First-principles data

tetragonal ZnGeSi2N4 (space group I-4) / DFT-PBEsol / formation enthalpy: -0.54 eV atom⁻¹